When NbTiSr2O6 [P4/mmm, tetragonal] is calculated with SevenNet-0 (machine-learned potential) (remark: without LO-TO splitting), the highest zone-center phonon is 582 cm-1.

We ran SevenNet-l3i5 (machine-learned potential) on Ga4AgPt [P4/mmm, tetragonal] (remark: without LO-TO splitting) and found that its highest zone-center phonon is 183 cm-1.